{"compound": "free-standing TiO2(100) thin film (rutile, P42/mnm, 5 cation layers)", "system": "bare", "method": "HSE06 on r2SCAN+rVV10 geometries", "remark": "not checked against measurements; these methods wrongly put other TiO2 phases below rutile", "energy relative to bulk rutile (P42/mnm) [meV per cation]": 270.1}